DFT results

| Crystal | Symmetry | Case | Theory | Lowest of the three local vibrational mode energies of Cl (host atoms fixed) [meV] | Cl vibrational energy ħω (middle of three modes, frozen host lattice) [meV] | Energy of the highest of the three local vibrational modes of Cl in a frozen host lattice [meV] |
|---|---|---|---|---|---|---|
| MoSi2 | I4/mmm, no. 139 | Cl at a vacancy trap on the Si sublattice, Cl coordinated by 5 Mo and 9 Si | r²SCAN | 28 | 28 | 31 |